PET-OMAD-S (machine-learned potential) run on ZrGeC2 [P3m1, no. 156] finished: elastic constant C44 = 28.68 GPa, Poisson's ratio (Hill average) = 0.352, longitudinal speed of sound in a polycrystal = 6.209 km/s, transverse speed of sound in a polycrystal = 2.970 km/s, elastic Debye temperature = 411.2 K
r²SCAN run on Zr2AlIn [I4/mmm, no. 139] finished: energy of formation = -0.4 eV per atom
r²SCAN run on YAlO3 [Imma], -2% uniaxial strain along [100] (remark: without LO-TO splitting) finished: top optical phonon = 797 cm⁻¹
mBEEF run on Rb4PdPtH4 [Cmmm] finished: hole mass (harmonic mean over directions) = 0.809 m_e
LDA run on HfPt5 [Cmmm] finished: density of states within about 0.2 eV of the Fermi level = 0.749 states/eV per atom
r²SCAN+D3(BJ)-ATM run on SrCaO2 [I41/amd, no. 141] finished: mean electron mass = 0.54 electron masses
r²SCAN run on CsMgAuSeS [C2/m] (remark: doubtful) finished: hole mass (harmonic mean over directions) = 0.541 m_e
mBJ run on PbCd2SeTe2 [Cm, no. 8], +0.75% strain applied along the [010] axis finished: computed smallest direct gap = 2.242 eV